Within HSE06, a Zr–S defect pair (ZrHf–SO) in monoclinic hafnia (space group #14) (charge +1, spin 1/2, on the O site with 3 Hf at a mean 2.08 Å, about C1 symmetry, nucleus: Hf with 6 O at 2.06 to 2.18 Å and 1 S at 2.44 Å, 2.44 Å from the atom with the most spin) (remark: this charge is never the stable one; the isotropic part lacks core polarization) is found to have a hafnium-177 hyperfine interaction tensor eigenvalue closest to zero of -12.8 MHz, a hafnium-177 hyperfine interaction tensor eigenvalue with the middle absolute value of -13.3 MHz and a largest-magnitude principal value of the ¹⁷⁷Hf hyperfine tensor of -15.2 MHz.